First-principles data

Within PBE+U, V3C2F (space group P-4m2) (+2.4% biaxial strain parallel to (001)) is found to have a density of states within about 0.2 eV of the Fermi level of 0.286 states/eV per atom, a spin polarisation near the Fermi level of 89.08 % and a largest spin moment on one atom of 1.962 μB. ordered SnS1.5Se0.5 (space group Cm) (+1.2% biaxial strain parallel to (100)) was studied in PBE+D3(BJ) (remark: doubtful), where its hole mass (harmonic mean over directions) equals 1.134 m_e. B2NP (space group P-6m2) was studied in r2SCAN+rVV10, where its mean electron mass equals 0.24 electron masses. the scandium indium aluminum nitride Sc4InAl3N8 (space group C2/m) was studied in PBE, where its hole mass (harmonic mean over directions) equals 0.464 m_e, its shear modulus (Hill average) equals 137.0 GPa and its Young's modulus (Hill average) equals 334.6 GPa.